a free-standing (001) film of 3 cation layers cut from polar orthorhombic (Pca21) Hf0.5Zr0.5O2 (polar axis c, Hf and Zr in alternate planes, 1×2 cell, with 1 × (O²⁻ added on the positive face and O²⁻ taken off on the negative face) per 53 Å² cell) was studied in r2SCAN+rVV10 (remark: the same calculation in HSE06 missed its lab check; it may have no barrier to the lower form; only metastable; the k-mesh can miss a band edge), where its ionisation energy from the bulk band edge (polarisation's positive face) equals 8.51 eV and its ionisation energy from the bulk band edge (polarisation's negative face) equals 7.75 eV.
a free-standing (111) film of 6 cation layers cut from polar orthorhombic (Pca21) ZrO2 (polar axis c, with 1 × (OH⁻ added on the positive face and H⁺ added on the negative face), doped with 2 N for O and 1 O vacancy per 46 Å² cell, dopants in the outermost cation layer at the polarization's positive face) was studied in one-shot HSE06 on r2SCAN+rVV10 orbitals and geometries (remark: not checked against measurements; includes a lasting rearrangement of the host; sensitive to the arrangement of H; the k-mesh can miss a band edge), where its ionization potential (IP) on the positive-polarization side equals 6.63 eV, its ionisation energy at the polarisation's negative face equals 6.42 eV, its χ (P⁺ surface) equals 1.83 eV, its electron affinity χ of the negatively poled surface equals 1.63 eV and its theoretical bandgap (counting any surface states) equals 4.80 eV.
Within one-shot HSE06 on r2SCAN+rVV10 orbitals and geometries, a freestanding (011)-oriented nonpolar Pbcn HfO2 thin film with a thickness of 8 cation layers (reference cell for hkl: 4.9 × 5.7 × 5.2 Å, adsorbate loading per face: 3 H2O per 38 Å²) (remark: this method missed its lab check; sensitive to the arrangement of H; the k-mesh can miss a band edge) is found to have a depth of the bulk valence band maximum below the average of the two surface vacuum levels of 7.45 eV.